InB4N5 (Imm2) was studied in PET-OMAD-S (machine-learned potential), where its shear modulus (Hill average) equals 212.2 GPa, its Young's modulus (Hill average) equals 514.2 GPa, its Poisson's ratio (Hill average) equals 0.212, its longitudinal speed of sound in a polycrystal equals 10.58 km/s, its transverse speed of sound in a polycrystal equals 6.398 km/s and its elastic Debye temperature equals 1085 K. Within PET-OMat-S (machine-learned potential), V2Al (Cmcm) (at 3 GPa) is found to have a lowest optical phonon at the zone centre (negative if imaginary) of 146.2 cm⁻¹. Mg3Hf3NiPd5 (Cmm2, No. 35) was studied in GGA-PBEsol, where its volume equals 16.8 Å³/atom. In2Ga3As2Sb3 (R3m, No. 160) was studied in HSE, where its volume equals 28.9 Å³/atom. Zr2TaRu6Zn3 (Cmmm, No. 65) was studied in rev-vdW-DF2, where its calculated band gap equals 0.00 eV. KAgTe (P63/mmc) was studied in HSE, where its calculated band gap equals 1.42 eV. Within PET-MAD-S 1.6 (machine-learned potential), Ta2Mo2C3 (R3m, No. 160) is found to have a formation energy of -0.37 eV/atom. Within PET-OMat-S (machine-learned potential), ZrMoN (P4/nmm, No. 129) is found to have a shear modulus (Hill average) of 124.5 GPa, a Young's modulus (Hill average) of 316.4 GPa, an elastic constant C11 of 380.2 GPa, an elastic constant C12 of 153.8 GPa, an elastic constant C13 of 146.0 GPa and an elastic constant C33 of 419.4 GPa. Ti3PtN (Pm-3m) (on the lattice of Cr3PtN) was studied in HSE, where its lowest optical phonon at the zone centre (negative if imaginary) equals 198.4 cm⁻¹. In4SnO8 (C2/m, No. 12) ([001] axis strained uniaxially by -1.6%) was studied in r²SCAN (remark: without LO-TO splitting), where its highest zone-center phonon frequency equals 722 cm-1. Within HSE, CsGaSe2 (C2/c, No. 15) is found to have a calculated band gap of 3.50 eV. Within r²SCAN, CuTlSSe (I212121, No. 24) is found to have a formation energy of -0.32 eV/atom. Within HSE, Pb2AlNbO6 (Fm-3m) (on the lattice of Ba2AlNbO6) is found to have a mean distance to the nearest neighbour of 2.142 Å and a mean distance from the Pb site to its 12 nearest neighbours of 2.811 Å. cubic NbC (under uniaxial strain of +2.25% in the [111] direction, other dimensions fixed) was studied in PET-MAD-S 1.6 (machine-learned potential), where its energy relative to the unstrained cell equals 5.510 meV/atom and its uniaxial stress, positive in tension equals 7.352 GPa. Within DFT-LDA, chalcopyrite ZnSiN2 ((001) biaxial strain, ε = +2.4%) is found to have a calculated smallest direct gap of 3.267 eV. Within r²SCAN, LaPtP (P-6m2) is found to have a resistivity times mean free path, ρλ (in the basal plane) of 33.91 10⁻¹⁶ Ω m² and a resistivity times mean free path, ρλ (along c) of 29.48 10⁻¹⁶ Ω m².